First-principles data

compound  symmetry  case  theory  remark  theoretical E$_{gap}$ [eV]
intermetallic CoNiFe$_{6}$  #65  -  HSE06  -  0.0
PtSeS  P2/m  P2/m order with 67% unlike pairs  HSE06+D3  -  1.0
AsCl$_{3}$  #148  -  DSH  -  7.0
NbPtSe3Te  Cm  -  HSE06+D3(BJ)  -  0.0
intermetallic Mg$_{3}$GaSn$_{4}$  #47  -  r²SCAN  -  0.0
SrBiCuS2Se  Cmcm  -  HSE06  -  2.2
Hf$_{4}$Zr$_{4}$CN  #12  -  optPBE-vdW  -  0.0
Hf4AgIn3  I4/mmm  -  LDA  -  0.0
monoclinic ZnAuI3  #12  -  HSEsol  doubtful: the cell's symmetry or starting geometry may have kept it from a lower structure  1.7
InCuTiCl6  P312  +1.5% biaxial strain in the (0001) plane  rSCAN  -  0.4
Zn$_{3}$Al$_{3}$Si$_{2}$TaO$_{14}$  #150  -  LDA  -  3.3
indium tungsten oxide (In$_{6}$WO$_{12}$)  #148  same cell size and shape as Tl$_{6}$WO$_{12}$  evGW0@PBEsol  -  2.0
barium yttrium silver oxide (Ba$_{2}$YAgO$_{4}$)  #123  under 10 GPa pressure  HSEsol  -  2.8
Cu$_{3}$Pb$_{3}$Se$_{5}$Te  #156  -  HSE06  -  0.0
Cd$_{4}$Sn$_{4}$Se$_{7}$Te  #25  -  PBEsol  -  0.0
C12H12S4  P21/c  -  DD-RSH-CAM  -  3.4
Sr$_{2}$Ca$_{4}$SeTe$_{5}$  #12  -  MS0  -  2.1
ordered Hf$_{0.75}$Ti$_{0.25}$O$_{2}$  #65  -  DD-r²SCANH  -  3.6
Ga$_{3}$Al$_{4}$P$_{6}$As  #160  (0001)-plane biaxial strain: +1.2%  HSE06  -  1.9
InGa$_{4}$P$_{2}$N$_{2}$Sb  #8  under 7.5 GPa pressure  LDA  -  0.0
Pb$_{5}$SO$_{8}$  #14  (001)-plane biaxial strain: -2%  HSE06  -  3.3
AlAsSSe$_{3}$  #1  under uniaxial strain of +1.6% in the [010] direction  r²SCAN  -  1.2
lanthanum tantalum oxide (LaTaO$_{4}$)  #88  under 20 GPa pressure  HSE06  -  6.1
MoMn2Al5  I4/mmm  -3% uniaxial strain along [100]  HSE06  -  0.0